First-principles data

Compound  Case  Functional  Ground-state QTAIM charge of Hf [e]  Hf Bader charge (core-hole state, incl. hole charge) [e]
surface-hydroxylated m-HfO₂(001) (7.6 OH_br/nm²)  surface Hf atom (bonded to 6 O, and to O of the adsorbate; 1.1 Å below the adsorbate-free surface's top heavy atom) beside intact adsorbed MoO2Cl2, surface concentration Γ = 0.95 nm⁻²  r2SCAN on r2SCAN+rVV10 geometries  2.65  2.80